First-principles data

Calculations on CoPdGe2 in P21/m with DFT (r2SCAN) yield a magnetization M of 0.0 μ_B/atom.
Calculations on LaMnRhO4 in P21/c with r2SCAN+U yield a magnetization M of 0.0 μ_B/atom.